With DD-PBE0 on HSE06 geometries, we obtain for a defect pair of a scandium dopant on a zirconium site and a titanium dopant on a zirconium site in monoclinic ZrO2 (charge 0, spin 1/2, about C1 symmetry, nucleus: Zr with 7 O at 2.06 to 2.26 Å, 2.26 Å from the atom with the most spin) (remark: a lower, rearranged state exists; the isotropic part is numerically unsure by about 3 MHz; the isotropic part lacks core polarization) a ⁹¹Zr isotropic hyperfine coupling constant of 8.89 MHz. With DD-PBE0 on HSE06 geometries, we obtain for a defect pair of a tungsten dopant on a hafnium site and an oxygen vacancy in ordered Hf0.5Zr0.5O2 [No. 7] (polar orthorhombic phase, Hf and Zr in alternate (001) planes, charge -1, spin 1/2, on the O site with 1 Hf and 2 Zr at a mean 2.11 Å, about C1 symmetry, nucleus: Zr with 6 O at 2.15 to 2.40 Å and 1 W at 2.81 Å, 2.81 Å from the atom with the most spin) (remark: hardly checked against measurements for such a metal; this charge is never the stable one; the ground state is unsure; the isotropic part is numerically unsure by about 3 MHz; the isotropic part lacks core polarization) a ⁹¹Zr isotropic hyperfine coupling constant of 17.2 MHz. Calculations on a defect pair of a zirconium dopant on an aluminum site and an aluminum vacancy in AlN (charge +1, spin 3/2, about Cs symmetry, nucleus: Zr with 5 N at 1.96 to 2.93 Å, part of the defect, 4.45 Å from the atom with the most spin) with DD-PBE0 on HSE06 geometries (remark: the ground state is unsure; the isotropic part is numerically unsure by about 3 MHz; the isotropic part lacks core polarization) yield a ⁹¹Zr isotropic hyperfine coupling constant of 1.47 MHz. Calculations on a defect pair of a fluorine dopant on an oxygen site and a fluorine dopant on an oxygen site in ZrSiO4 [No. 141] (charge +1, spin 1/2, about C2 symmetry, nucleus: Zr with 6 O at 2.14 to 2.33 Å and 2 F at 2.32 Å, with the most spin) with r2SCAN on HSE06 geometries (remark: hardly checked against measurements for such a metal; this charge is never the stable one; much of the isotropic part may be the PAW potential's error; the isotropic part is numerically unsure by about 3 MHz; the orbital term is left out, and may be large; the isotropic part lacks core polarization; in a test radical the isotropic part was over 25% off the all-electron value) yield a ⁹¹Zr isotropic hyperfine coupling constant of 188 MHz.